Simulation summary

Task: estimate the r²SCAN+rVV10 result for an isolated slab with 6 metal-atom layers built from bulk P42/nmc HfO₂ in the (110) orientation (indexing cell 3.6 × 3.6 × 5.2 Å, biaxial strain: -1.5%, adsorbates: none) (remark: not checked against measurements; it may have no barrier to the lower form; only metastable).
Answer: surface excess stress parallel to the cell edge of length 4.97 Å (positive values indicate tension) 4.99 N/m, surface stress component perpendicular to the 4.97 Å axis (positive in tension) 6.71 N/m and absolute shear surface stress along the 4.97 Å lattice vector 0.03 N/m